| compound | symmetry | case | theory | remark | ¹³⁹La isotropic hyperfine coupling constant [MHz] | ¹³⁹La dipolar hyperfine term A_dip (A∥ = A_iso + 2A_dip) [MHz] |
|---|---|---|---|---|---|---|
| hexagonal lanthanum(III) oxide | #164 | Ti atom occupying a La lattice site (Ti_La), charge +2, spin 1/2, about Cs symmetry, nucleus: La with 7 O at 2.33 to 2.76 Å, 2.76 Å from the atom with the most spin, mean of 2 alike | PBEsol on HSE06 geometries | the isotropic part lacks core polarization | -12.0 | -1.46 |